r²SCAN+rVV10 gives Ba2SrBN3 (P4mm) a formation enthalpy of -1.06 eV atom⁻¹.